Simulation summary

With r²SCAN+rVV10, against HSE06's band edges, we obtain for a substitutional P impurity at the S site (P_S) in YScS3 (Pnma, orthorhombic) a donor energy level below the bottom of the conduction band of 1.72 eV, a dopant acceptor ionisation energy (Ea − Ev) of 1.01 eV and an energy separation between the deepest defect level and the nearest band edge of 1.01 eV.